Computed values

formula & system & functional & remark & result \\
\hline
Al(C2H5)3 adsorbed on Al-terminated RuAl(100) precovered with 3.1 (Cp) per nm² & 1.61 nm² cell & rev-vdW-DF2 & - & Al-C bond length within the adsorbate 1.99 Å; longest C-C bond length within the adsorbate 1.54 Å \\
gas-phase ion-pair formation e⁻ + TeMe(NHtBu) → Te(NHtBu)⁺ + CH3⁻ + e⁻ & - & PBE0-D3(BJ)//ωB97X-D3(BJ) & not checked against measurements; a ground state's spin is unsure & thermochemical threshold energy at 0 K 9.64 eV \\